Simulation summary

Formula; Space group; System; Method; Remark; Result
ScSbSe2Te; Cm, monoclinic; 2D form, 1L; HSE06+D3; -; theoretical electronic band gap 1.51 eV
Mg3RhPt2; P-3m1, trigonal; neutral v_Rh, 48-atom host supercell, chemical potentials taken from the elemental phases; HSE06; doubtful: it includes the strain energy of another functional's geometry; E_f 1.42 eV
(100) MoRu2Ni surface; Imm2, orthorhombic; 8.1-Å-thick slab; HISS+SOC; doubtful: it includes the strain energy of another functional's geometry; E_surf 2.86 J/m^2
Pd20Te7; R-3, rhombohedral; -; PBEsol; -; D(E) averaged from about 0.4 eV below to about 0.4 eV above EF 0.437 states/eV per atom